Crystal	Symmetry	Method	Atomic volume [Å3/atom]
Ba2CuMoO6	I4/mmm	r2SCAN+U	13
Ca3Pd4Sn2P2	P-3m1	r2SCAN	20